HSE06 run on scandium iridium oxide Sc₂IrO₆ [P4₂/mnm], Yb at the Sc position, 1 in 8 finished: electronic density of states near the Fermi level (within about 0.4 eV) = 0.299 states/eV per atom